According to PET-MAD-S 1.6 (machine-learned potential), Li2ZnAl in Fm-3m has a shear modulus (Hill average) of 21.41 GPa, a Young's modulus (Hill average) of 54.20 GPa, an elastic constant C11 of 42.05 GPa, an elastic constant C12 of 36.90 GPa, an elastic constant C44 of 59.56 GPa and a Poisson's ratio (Hill average) of 0.266.